At the DFT (r2SCAN) level, a Ga atom (bonded to 6 O; 3.90 Å from the defect) at an O vacancy holding one H (charge -1; as H on metal; the missing O was bonded to 1 In, 1 Ga and 1 Zn; nearest metals In at 1.5 Å, Ga at 1.6 Å, Ga at 2.6 Å, Ga at 3.5 Å and Ga at 3.6 Å) in InGaZnO4 in the amorphous phase (remark: such values missed their lab check; a learned potential made the glass; the structure isn't a minimum in HSE06; metals trap two of the electrons, and in HSE06 such forms are almost never as stable as charge +1) shows a ⁷¹Ga quadrupolar coupling constant C_Q of 11.7 MHz and an EFG asymmetry parameter η of 0.58.